Simulation summary

| compound | case | theory | remark | work of cleavage in TiSi<sub>2</sub>, interfacial layer retained at the interface [J m-2] |
|---|---|---|---|---|
| coherent interface of C54 TiSi2(001) with Al-terminated α-Al2O3(0001) | 0.1° twist, 1:1 matching of 2D unit cells, 0.4% and -0.2% strain on the Al<sub>2</sub>O<sub>3</sub> side, axes a, b, c in order of increasing length | DFT (r2SCAN) | not checked against measurements; an idealized interface; a lower structure may exist; the interface was relaxed in a higher electronic state | 2.36 |